DFT results

Within rev-vdW-DF2, the dissociation of adsorbed CHCHCHCCHCH into adsorbed CHCHCCHCCH and H on Rh(100) is found to have a r(C···H) of the scissile bond in the transition structure of 1.38 angstrom, a magnitude of the TS imaginary frequency with the slab atoms held fixed of 450 cm-1, a net Bader charge on the adsorbate in the activated complex of -0.74 e and a ΔZPE‡ (forward) of -0.18 eV.